SnGe5 [Imm2], biaxially strained by +4.5% in the (010) plane
functional: DFT-LDA
calculated electronic band gap: 0.00 eV